Simulation summary

rev-vdW-DF2 on r²SCAN+rVV10 geometries predicts that one Ar atom in porous organosilicate glass (SiCOH) with two methyl groups to three Si (modelled as Si27C18O45H54) (remark: not checked against measurements; the glass is a bond-switching model) has a solution energy E_sol at the lowest-energy site (gas-phase reference, negative = bound, median over 5 simulation cells) of -0.19 eV. r²SCAN+rVV10 predicts that one N2 molecule in amorphous SiO2 (remark: a learned potential made the glass) has a solution energy E_sol at the lowest-energy site (gas-phase reference, negative = bound, median over 5 simulation cells) of -0.28 eV and a dissolution energy at the most favorable site including zero-point energy (referenced to the free gas, negative for binding, median across 5 cells) of -0.26 eV. r²SCAN+rVV10 gives one HF molecule in Si22C22O33H66 model of organosilicate glass (SiCOH) with a methyl-to-silicon ratio of 1 (remark: not checked against measurements; the glass is a bond-switching model) a solution energy E_sol at the lowest-energy site (gas-phase reference, negative = bound, median over 5 simulation cells) of -0.57 eV and a dissolution energy at the most favorable site including zero-point energy (referenced to the free gas, negative for binding, median across 5 cells) of -0.49 eV. r²SCAN on r²SCAN+rVV10 geometries predicts that one CH4 molecule in SiOCN glass (H atomic fraction 11%, model stoichiometry Si40O40N18C10H14) (remark: not checked against measurements; the glass is a bond-switching model) has a solution energy E_sol at the lowest-energy site (gas-phase reference, negative = bound, median over 5 simulation cells) of -0.12 eV.